First-principles data

ScFe₅ [No. 191] was studied in DFT (PBEsol), where its electronic DOS in a window of about ±0.2 eV centered on the Fermi energy equals 0.891 states/eV per atom, its spin polarization near the Fermi level equals 2.66 % and its highest spin moment of any atom equals 1.910 μ_B.